We ran LDA on r²SCAN+rVV10 geometries on the W/o-Hf0.5Zr0.5O2/W stack in short circuit ((001)-oriented Pca2_1 film, (110)-oriented metal) (8 cation layers thick, ordered alloy, bcc W strained to match the film, abrupt interfaces, single domain, polarization relative to cubic fluorite, 1/2 extra H per outermost cation at the top interface, P pointing toward that interface) (remark: not checked against measurements; includes any change in the interface's reconstruction) and found that its energy change from the stoichiometric interface (relative to H2 at 0 K, uncorrected) is -0.82 eV per H added. We ran harmonic transition-state theory on r²SCAN+rVV10//rev-vdW-DF2 on the RuO(CH3)F3 + H → RuOF3 + CH4 reaction with all species adsorbed on Ru(0001) (remark: the same calculation in rev-vdW-DF2 missed its lab check on barriers; a much lower path may exist; the saddle is mainly another motion than the bond's breaking) and found that its log10 of the forward rate constant in s⁻¹ (200 °C, per site at unit coverages) is -1.5, its log10 of the forward rate constant in s⁻¹ (300 °C, per site at unit coverages) is 1.1, its log10 of the forward rate constant in s⁻¹ (400 °C, per site at unit coverages) is 2.9 and its log10 of the backward rate constant in s⁻¹ (300 °C, per site at unit coverages) is -0.4. When lacunar spinel GaTa4Se8 (r2SCAN-optimized geometry) is calculated with GGA-PBEsol, the product ρλ of resistivity and mean free path (constant mean free path) is 48.6 ×10⁻¹⁶ Ω m². We ran B3LYP-D4/C-PCM on the first transition state in the aqueous cleavage of the Si-N bond of Si(CH3)(OH)2-NHSiH3 (a cluster model of SiCN) by acid hydrolysis with H3O⁺ (3 further explicit waters, etchant at 1 mol/L, associative path; at this point: Si-O forms) and found that its Si-N distance (bond to the leaving group) is 1.872 Å, its magnitude of the imaginary frequency is 76 cm-1, its Si-O distance (forming bond) is 2.405 Å and its angle between the forming bond and the bond to the leaving group is 170 degrees. When a Zn atom (bonded to 5 O at 2.01 to 2.18 Å) in amorphous 1:1:2 indium-gallium-zinc oxide (pristine structure from quench run 3) is calculated with r²SCAN with semicore states (remark: such values missed their lab check; a learned potential made the glass), the quadrupole coupling C_Q of ⁶⁷Zn is 16.1 MHz. When gaseous AlH(iPr) (name: hydrido(isopropyl)aluminium) is calculated with CCSD(T)//ωB97X-D3(BJ), the adiabatic ionization energy is 6.45 eV. We ran r²SCAN on a pair made of a Mg substitutional on Si and an O vacancy in low quartz (SiO2) (charge-state-specific ground-state geometry) (remark: the supercell may bias an open shell's anisotropy; not checked against measurements) and found that its lowest principal value of the elastic dipole (positive if it expands the crystal) (charge -1, Fermi level at the valence band top) is -0.5 eV, its middle principal value of the elastic dipole (positive if it expands the crystal) (charge -1, Fermi level at the valence band top) is 3.2 eV and its highest principal value of the elastic dipole (positive if it expands the crystal) (charge -1, Fermi level at the valence band top) is 8.2 eV. When gaseous TaF3(NH2) (name: amidotrifluorotantalum) is calculated with binary-encounter-Bethe (BEB) theory on Hartree-Fock orbitals with an ωB97M-V threshold (remark: not checked against measurements; Hartree-Fock's electronic state may differ from DFT's), the electron-impact ionization rate coefficient (Maxwellian electrons, kT = 2 eV) is 2.1e-16 m³/s, the electron-impact ionization rate coefficient (Maxwellian electrons, kT = 3 eV) is 1.3e-15 m³/s, the electron-impact ionization rate coefficient (Maxwellian electrons, kT = 5 eV) is 8e-15 m³/s and the electron-impact ionization rate coefficient (Maxwellian electrons, kT = 10 eV) is 4.6e-14 m³/s.